Calculated properties

Fr$_{2}$H$_{3}$Li [No. 63] by r2SCAN+rVV10 -> V/N 24.5 Å³/atom
MgSb$_{2}$Te$_{4}$ [No. 12] by r2SCAN+rVV10 -> V/N 31.8 Å³/atom
Co$_{4}$Ge$_{2}$Si$_{2}$Ti$_{3}$ [No. 71] by r²SCAN -> V/N 13.1 Å³/atom
AlAu$_{6}$SiSr$_{2}$ [No. 166] by r²SCAN -> V/N 22.7 Å³/atom
Ti6PtAs2 [P-62m] by r²SCAN -> V/N 16.3 Å³/atom
V3Ni5 [Cmmm] by r²SCAN -> V/N 11.3 Å³/atom
NbRhV [No. 74] by r²SCAN -> V/N 15.1 Å³/atom
Ga$_{4}$Sr$_{3}$Zn$_{2}$ [No. 12] by r²SCAN -> V/N 25.5 Å³/atom